RbInSi2Te6 (space group P1)
functional: r2SCAN+rVV10
density: 4.80 g/cm³
energy above competing phases: -5 meV/atom
cohesive energy: 3.23 eV/atom

NaCl-type YC
functional: r²SCAN
density: 5.09 g/cm³
cohesive energy: 5.95 eV/atom
states at Fermi level: 0.793 per eV per atom

ScB (space group R-3m)
functional: LDA
density: 3.55 g/cm³
states at Fermi level: 0.79 per eV per atom

KSeCN (space group R3m)
functional: r2SCAN+rVV10
density: 2.51 g/cm³
energy above competing phases: 244 meV/atom
cohesive energy: 4.35 eV/atom
measured: KSeCN (P21/c): density 2.347 g/cm³

Ti3SnC2 (space group R3m)
functional: r²SCAN
density: 5.97 g/cm³
energy above competing phases: 18 meV/atom
cohesive energy: 6.30 eV/atom
states at Fermi level: 0.27 per eV per atom
measured: Ti3SnC2 (P63/mmc): density 5.95 g/cm³ (theoretical density from lattice parameters)

Zr2P3S (space group P4mm)
functional: PBEsol
density: 5.19 g/cm³
states at Fermi level: 0.23 per eV per atom

Si3P2 (space group C2/m)
functional: r²SCAN
density: 2.29 g/cm³
energy above competing phases: 46 meV/atom
cohesive energy: 4.25 eV/atom

TlInTe2 (space group Fd-3m)
functional: r²SCAN
density: 7.39 g/cm³
energy above competing phases: 103 meV/atom
cohesive energy: 2.65 eV/atom
states at Fermi level: 0.21 per eV per atom